Calculated properties

Formula, Space group, Method, Result
CsVI3, P63/mmc, r2SCAN+U+rVV10 shifted to the HSE06 gap, zero-frequency electronic refractive index 1.98; high-frequency relative permittivity 3.91; RI at 589 nm 2.03; static electronic birefringence 0.026; optical birefringence at 589 nm 0.031; Abbe value 24
YCmZr2O7, "Imma, No. 74", r2SCAN shifted to the HSE06 gap, zero-frequency electronic refractive index 2.03; high-frequency relative permittivity 4.13; RI at 589 nm 2.07; static electronic birefringence 0.004; optical birefringence at 589 nm 0.004; Abbe value 41
K3La2PrO6, C2/m, r2SCAN shifted to the HSE06 gap, zero-frequency electronic refractive index 1.84; high-frequency relative permittivity 3.38; RI at 589 nm 1.87; static electronic birefringence 0.094; optical birefringence at 589 nm 0.102; Abbe value 36
C9H5N3S, "P-1, No. 2", r2SCAN+rVV10 shifted to the HSE06 gap, zero-frequency electronic refractive index 2.00; high-frequency relative permittivity 3.98; RI at 589 nm 2.11; static electronic birefringence 0.771; optical birefringence at 589 nm 0.947; Abbe value 10
KMo2O6F, "C2/c, No. 15", r2SCAN shifted to the HSE06 gap, zero-frequency electronic refractive index 2.09; high-frequency relative permittivity 4.39; RI at 589 nm 2.17; static electronic birefringence 0.258; optical birefringence at 589 nm 0.299; Abbe value 20
ZnH2Se2O8, "P21/c, No. 14", r2SCAN shifted to the HSE06 gap, zero-frequency electronic refractive index 1.70; high-frequency relative permittivity 2.91; RI at 589 nm 1.73; static electronic birefringence 0.046; optical birefringence at 589 nm 0.048; Abbe value 49
Rb2TiPoS2, "Cmcm, No. 63", r2SCAN+rVV10 shifted to the HSE06 gap, zero-frequency electronic refractive index 2.50; high-frequency relative permittivity 6.26; RI at 589 nm 3.69; static electronic birefringence 0.359; optical birefringence at 589 nm 2.202; threshold energy for direct absorption of 1 per micrometer 1.94 eV
Cu2(SO4)3, "C2/c, No. 15", r2SCAN shifted to the HSE06 gap, zero-frequency electronic refractive index 2.59; high-frequency relative permittivity 6.71; RI at 589 nm 3.94; static electronic birefringence 0.626; optical birefringence at 589 nm 2.298; threshold energy for direct absorption of 1 per micrometer 1.55 eV
Cs2Mg3SiAs4, C222, r2SCAN+rVV10 shifted to the HSE06 gap, zero-frequency electronic refractive index 2.62; high-frequency relative permittivity 6.86; RI at 589 nm 3.02; static electronic birefringence 0.139; optical birefringence at 589 nm 0.177; threshold energy for direct absorption of 1 per micrometer 2.10 eV
CaFe2AmO6, "P21, No. 4", r2SCAN+U shifted to the HSE06 gap, zero-frequency electronic refractive index 2.35; high-frequency relative permittivity 5.51; RI at 589 nm 2.61; static electronic birefringence 0.109; optical birefringence at 589 nm 0.152; threshold energy for direct absorption of 1 per micrometer 2.25 eV
Pb6(BAs4O16)(AsO4), P-4, r2SCAN shifted to the HSE06 gap, zero-frequency electronic refractive index 1.94; high-frequency relative permittivity 3.75; RI at 589 nm 1.98; static electronic birefringence 0.006; optical birefringence at 589 nm 0.007; Abbe value 29
SrNiPuO6, C2/c, r2SCAN+U shifted to the HSE06 gap, zero-frequency electronic refractive index 2.26; high-frequency relative permittivity 5.11; RI at 589 nm 2.45; static electronic birefringence 0.299; optical birefringence at 589 nm 0.383; threshold energy for direct absorption of 1 per micrometer 2.41 eV